Calculated properties

LaAuZn in P63/mmc by r²SCAN -> mean Bader basin volume V_Bader of La 22.4 Å³, mean Bader basin volume V_Bader of Au 29.0 Å³, mean Bader basin volume V_Bader of Zn 18.4 Å³
C11H8ClN3O in P-1 by r²SCAN+rVV10 -> mean Bader basin volume V_Bader of C 9.4 Å³, mean Bader basin volume V_Bader of H 5.7 Å³, mean Bader basin volume V_Bader of O 16.7 Å³, mean Bader basin volume V_Bader of N 14.4 Å³, mean Bader basin volume V_Bader of Cl 29.6 Å³
Ca2MgZn6 in P-3m1 by r²SCAN -> mean Bader basin volume V_Bader of Ca 14.8 Å³, mean Bader basin volume V_Bader of Mg 9.1 Å³, mean Bader basin volume V_Bader of Zn 22.9 Å³
Hf3Zr3RhBi2 in P-62m by r²SCAN -> mean Bader basin volume V_Bader of Hf 18.3 Å³, mean Bader basin volume V_Bader of Zr 18.4 Å³, mean Bader basin volume V_Bader of Rh 26.3 Å³, mean Bader basin volume V_Bader of Bi 31.6 Å³